First-principles data

## Hf3CS2 (space group P63/mmc)
r2SCAN results
shear modulus: 123 GPa
Young's modulus: 299 GPa

## MgBi2 (space group I4122)
r2SCAN+rVV10 results
shear modulus: 11 GPa
Young's modulus: 29 GPa

## ZrSnSi2Se6 (space group P-31c)
r2SCAN+rVV10 results
shear modulus: 15 GPa
Young's modulus: 38 GPa

## Pb3Mn2V2SiO12 (space group I41/acd)
r2SCAN+U results
shear modulus: 41 GPa
Young's modulus: 110 GPa

## V2CP MAX phase (space group P63/mmc)
PBEsol results
shear modulus: 162 GPa
Young's modulus: 399 GPa

## CaAgCdO3 (space group P-1)
r2SCAN results
shear modulus: 44 GPa
Young's modulus: 116 GPa

## Pb3Sb4O9 (space group R3)
r2SCAN results
shear modulus: 6 GPa
Young's modulus: 16 GPa

## NaN (space group Pnma)
r2SCAN results
shear modulus: 26.8 GPa
Young's modulus: 66.5 GPa

## Sr2LaBiAlO4 (space group P4/nmm)
r2SCAN results
shear modulus: 48 GPa
Young's modulus: 120 GPa

## Dy3Cu3Sb4 (space group I-43d)
r2SCAN results
shear modulus: 56 GPa
Young's modulus: 138 GPa

## Zn2CoMn9N12 (space group Fmmm)
r2SCAN results
shear modulus: 125 GPa
Young's modulus: 319 GPa

## Nb3Tc2Ru2Zn2 (space group I4/mmm)
PBEsol results
shear modulus: 99 GPa
Young's modulus: 259 GPa